First-principles data

According to HSE06, MgCd<sub>7</sub>SSe<sub>7</sub> [P3m1] has a calculated electronic band gap of 1.71 eV.